DFT results

crystal	system	functional	remark	log10 of the uptake rate on H-terminated Ge over that on SiO2 (400 °C)	log10 of the uptake rate on H-terminated Ge over that on SiO2 (500 °C)	log10 of the uptake rate on H-terminated Ge over that on SiO2 (600 °C)
Ge(100)-(2×1):H with one H per dimer atom versus amorphous SiO2 with 4.1 OH nm⁻²	initial uptake of Ge2H6 with no inhibitor, precursor at 10 Pa	transition-state theory on r²SCAN+rVV10 (no better than guessing on published processes)	this method missed its lab check on sticking probabilities; first steps on ideal surfaces, not a film's selectivity; one patch of a glass that a learned potential made; the slab has a lower form; this approach missed its lab check on selectivity; uptake on H-terminated Ge may be too low	-0.9	-0.7	-0.6